First-principles data

Compound & Case & Theory & Remark & Initial-state Bader charge of Ru (no core hole) [e] & Bader charge on core-ionised Ru, counting the hole's positive charge [e] & Bader electrons gained by the adsorbate upon core-hole creation (overestimates the charge transfer) \\
\hline
pristine Ru(0001) & Ru atom (in O2Ru; bonded to 2 O, and to 2 Ru of the surface) of reacted RuO4 (split into O2Ru (on Ru) and 2 × O (on Ru)), adsorbate coverage of 0.99 per nm² & r²SCAN on r²SCAN+rVV10 geometries & other products may be lower & 1.08 & 0.70 & 1.16 \\